Simulation summary

Formula  Case  Method  Remark  Isotropic part of the ¹H hyperfine tensor [MHz]  Principal value of A(¹H) with the smallest magnitude [MHz]  Principal ¹H hyperfine coupling constant of intermediate magnitude [MHz]  ¹H HFCC (largest-magnitude principal component) [MHz]
non-crystalline Ga-Zn oxide of metal composition Ga:Zn = 2:1  H atom (neighbours Ga at 1.63 Å (which has 3 O), Zn at 1.87 Å (3 O); nearest O at 2.77 and 2.81 Å) at an O vacancy holding one H (charge 0; as H on metal; the missing O was bonded to 2 Ga and 1 Zn; nearest metals Zn at 1.7 Å, Ga at 1.8 Å, Ga at 2.2 Å, Zn at 3.8 Å and Zn at 3.8 Å)  LAK on r2SCAN geometries  not checked against measurements; a learned potential made the glass; the structure isn't a minimum in HSE06; it may ionize in a larger cell; this form is never the stable one in HSE06  34.9  31.5  32.5  40.7
amorphous InGaZnO_x (In/Ga/Zn molar ratio 1/4/1)  H atom (neighbours Ga at 1.57 Å (which has 3 O); nearest O at 2.39 and 2.70 Å) at an O vacancy holding one H (charge 0; as H on metal; the missing O was bonded to 3 Ga; nearest metals Ga at 1.8 Å, Ga at 2.1 Å, Ga at 2.3 Å, Zn at 2.8 Å and Ga at 3.1 Å)  DFT-r2SCAN  not checked against measurements; a learned potential made the glass; this form is never the stable one in HSE06  5.9  4.5  4.6  8.7
amorphous InGaZnO$_{4}$ quenched at 3 K/ps  H atom (neighbours Ga at 1.62 Å (which has 3 O), Zn at 1.96 Å (4 O); nearest O at 2.50 and 2.75 Å) at an O vacancy holding one H (charge 0; as H on metal; the missing O was bonded to 1 In, 1 Ga and 2 Zn; nearest metals Ga at 2.0 Å, In at 2.1 Å, Zn at 2.1 Å, Ga at 2.9 Å and Zn at 3.3 Å)  DFT-r2SCAN  not checked against measurements; a learned potential made the glass; this form is never the stable one in HSE06  37.1  32.9  35.2  43.1
amorphous In-Ga-Zn oxide (In:Ga:Zn = 1:3:6)  H atom (neighbours Ga at 1.69 Å (which has 3 O), Zn at 1.76 Å (3 O); nearest O at 2.62 and 2.73 Å) at an O vacancy holding one H (charge 0; as H on metal; the missing O was bonded to 1 In, 1 Ga and 2 Zn; nearest metals Ga at 1.9 Å, Zn at 2.0 Å, Zn at 2.3 Å, In at 2.8 Å and Ga at 3.6 Å)  HSE06 on r2SCAN geometries  not checked against measurements; a learned potential made the glass; it may ionize in a larger cell; this form is never the stable one in HSE06  9.9  7.2  7.4  15.0